Calculated properties

Task: estimate the r2SCAN-D4//PBE0-D3(BJ) result for the gas-phase reaction Ti(NMe2)3(OiPr) → Ti(NMe2)3(OH) + propene (remark: not checked against measurements).
Answer: activation enthalpy at 298 K (one step) 241.6 kJ/mol